DFT results

ordered Hf0.5Zr0.5O2 (Pc), La-for-Hf substitution next to an O vacancy (LaHf–VO), polar orthorhombic phase, Hf and Zr in alternate (001) planes, charge -2, spin 1/2, on the O site with 2 Hf and 1 Zr at a mean 2.11 Å, about C1 symmetry, nucleus: Zr with 6 O at 2.05 to 2.38 Å, 5.06 Å from the atom with the most spin by HSE06 (remark: not checked against measurements) => quadrupole coupling eQVzz/h of ⁹¹Zr -36.6 MHz, field-gradient asymmetry η 0.70
monoclinic zirconium oxide, Pt-for-Zr substitution (PtZr), charge +2, spin 1, about C1 symmetry, nucleus: Zr with 7 O at 2.05 to 2.28 Å, 3.72 Å from the atom with the most spin by HSE06 (remark: not checked against measurements; a lower, rearranged state exists) => quadrupole coupling eQVzz/h of ⁹¹Zr -19.2 MHz, field-gradient asymmetry η 0.70